DFT results

According to PBEsol+D3(BJ), neutral V$_\text{S}$ (next to 3 Cd and 1 Hg) in ordered Cd$_{0.25}$Hg$_{0.5}$Zn$_{0.25}$S (#160) (vs. pure elements, 32 atoms/cell) (remark: doubtful: it includes the strain energy of another functional's geometry) has a defect formation energy of 2.85 eV.
According to DFT-HSE06, neutral Ga$_\text{i}$ in Ga$_2$IrSr$_2$ (#12) (vs. pure elements, 30 atoms/cell) (remark: doubtful: it includes the strain energy of another functional's geometry) has a defect formation energy of 0.61 eV.
At the DFT-PBEsol level, neutral V$_\text{W}$ (site 1 of 7) in Ta$_3$W$_{13}$ (#38) (32-atom host supercell, Ta-rich regime) shows a defect formation energy of 3.95 eV.
According to DFT-HSE06, neutral O$_\text{i}$ in Al$_5$N$_6$Sc (#157) (vs. pure elements, 36 atoms/cell) has a defect formation energy of 1.01 eV.
According to DFT-PBEsol, a neutral P-on-S antisite in Cs2Al2P2S (C2/m) (35-atom cell, from the pure elements) has a defect formation energy of 2.69 eV.
According to PET-OMat-S (machine-learned potential), a neutral P vacancy (site 1 of 4) in PbP2O6 (P21/c) (72-atom cell, from the pure elements) has a defect formation energy of 9.93 eV.
According to PET-OMAD-S (machine-learned potential), a neutral Sb vacancy (site 3 of 10) in InAl9Sb10 (P1) (40-atom cell, from the pure elements) has a defect formation energy of 3.10 eV.
According to TPSS, neutral V$_\text{Co}$ in CoGeHf (#129) (vs. pure elements, 24 atoms/cell) (remark: doubtful: it includes the strain energy of another functional's geometry) has a defect formation energy of 1.52 eV.
According to DFT-HSE06, a neutral In-on-Cu antisite in CuInTe2 (R3m) (28-atom cell, from the pure elements) (remark: doubtful: it includes the strain energy of another functional's geometry) has a defect formation energy of 1.39 eV.
According to DFT-HSE06, neutral H$_\text{i}$ in BeCdHgTe$_3$ (#8) (vs. pure elements, 36 atoms/cell) (remark: doubtful: it includes the strain energy of another functional's geometry) has a defect formation energy of 2.00 eV.
According to optPBE-vdW, neutral V$_\text{Bi}$ in BiNaO$_6$Sc$_2$ (#146) (vs. pure elements, 40 atoms/cell) (remark: doubtful: it includes the strain energy of another functional's geometry) has a defect formation energy of 9.23 eV.
At the PET-OMat-S (machine-learned potential) level, neutral V$_\text{N}$ (site 1 of 4) in ordered Ga$_{0.5}$Al$_{2.5}$N$_2$P (#156) (vs. pure elements, 36 atoms/cell) shows a defect formation energy of 4.55 eV.
At the DFT-r2SCAN level, neutral V$_\text{Ir}$ in Al$_4$IrNiRu$_4$ (#99) (vs. pure elements, 40 atoms/cell) shows a defect formation energy of 1.25 eV.
According to PET-MAD-S 1.6 (machine-learned potential), neutral Pt$_\text{Sn}$ (10-fold site) in Ni$_2$PtSn$_4$ (#166) (vs. pure elements, 28 atoms/cell) has a defect formation energy of 0.14 eV.
According to optB88-vdW, neutral Pt$_\text{Sb}$ (site 2 of 3) in Ni$_3$PtSb$_4$Sr$_2$ (#115) (vs. pure elements, 30 atoms/cell) (remark: doubtful: it includes the strain energy of another functional's geometry) has a defect formation energy of -0.18 eV.
At the DFT (LDA) level, neutral V$_\text{Sn}$ (site 6 of 6) in ordered Cd$_{0.5}$Zn$_{0.5}$Sn$_3$O$_4$ (#6) (vs. pure elements, 32 atoms/cell) (remark: doubtful: it includes the strain energy of another functional's geometry) shows a defect formation energy of 2.14 eV.
At the BLYP level, neutral Zr$_\text{Ni}$ in Ge$_2$NiZr (#129) (vs. pure elements, 32 atoms/cell) (remark: doubtful: it includes the strain energy of another functional's geometry) shows a defect formation energy of 1.25 eV.
According to DFT-r2SCAN, neutral V$_\text{Zn}$ in Rh$_3$W$_2$Zn (#123) (vs. pure elements, 24 atoms/cell) has a defect formation energy of 2.43 eV.
At the DFT-r2SCAN level, a neutral Ga vacancy (next to 4 P) in Ga2PAs (P-4m2) (32-atom cell, from the pure elements) (remark: doubtful) shows a defect formation energy of 4.45 eV.
At the DFT-r2SCAN level, neutral Rh$_\text{Pt}$ in PtRhY (#74) (vs. pure elements, 36 atoms/cell) shows a defect formation energy of 0.58 eV.
According to DFT-r2SCAN, neutral V$_\text{Sc}$ (next to 2 C and 1 N) in CNSc$_4$Se$_2$ (#10) (vs. pure elements, 32 atoms/cell) has a defect formation energy of 4.10 eV.
According to DFT-r2SCAN, neutral V$_\text{At}$ in AtCl$_5$La$_2$ (#6) (vs. pure elements, 32 atoms/cell) has a defect formation energy of 3.00 eV.
At the MACE-MPA-0 (machine-learned potential) level, a neutral Ca vacancy in CaLaAl2Si2 (P-3m1) (24-atom cell, from the pure elements) shows a defect formation energy of 2.51 eV.
At the DFT-r2SCAN level, neutral V$_\text{O}$ (site 3 of 4) in ordered Mg$_2$Sn$_{0.5}$Si$_{0.5}$O$_4$ (#156) (vs. pure elements, 42 atoms/cell) shows a defect formation energy of 6.62 eV.
At the SOGGA level, neutral Cu$_\text{Al}$ in AlCuZr (#187) (vs. pure elements, 36 atoms/cell) (remark: doubtful: it includes the strain energy of another functional's geometry) shows a defect formation energy of 1.34 eV.
According to DFT-r2SCAN, a neutral I interstitial in Br5Cs2ITh (I4mm) (36-atom cell, chemical potentials of the pure elements) has a defect formation energy of 1.16 eV.
At the DFT-HSE06 level, a neutral La vacancy in La2Pd3RuGe4 (P-4m2) (30-atom cell, from the pure elements) (remark: doubtful: it includes the strain energy of another functional's geometry) shows a defect formation energy of 4.68 eV.
At the DFT-HSE06 level, neutral H$_\text{i}$ in TaTiW$_2$ (#99) (vs. pure elements, 32 atoms/cell) (remark: doubtful: it includes the strain energy of another functional's geometry) shows a defect formation energy of -0.81 eV.
At the DFT (LDA) level, neutral V$_\text{Sb}$ (site 2 of 4) in AlIn$_2$PSb$_2$ (#156) (vs. pure elements, 48 atoms/cell) (remark: doubtful: it includes the strain energy of another functional's geometry) shows a defect formation energy of 2.20 eV.
At the DFT-PBEsol level, neutral V$_\text{Si}$ (site 2 of 5) in ordered Sn$_{0.375}$Si$_{0.625}$ (#6) (32-atom host supercell, Sn-rich regime) shows a defect formation energy of 1.74 eV.
According to r²SCAN+SOC, a neutral Zr-on-Nb antisite in ZrNb2P (Cmcm) (24-atom cell, from the pure elements) (remark: doubtful: it includes the strain energy of another functional's geometry) has a defect formation energy of 0.16 eV.
At the DFT-PBEsol level, neutral V$_\text{O}$ in Li$_3$Nb$_4$O$_{12}$Sr (#204) (vs. pure elements, 40 atoms/cell) shows a defect formation energy of 6.17 eV.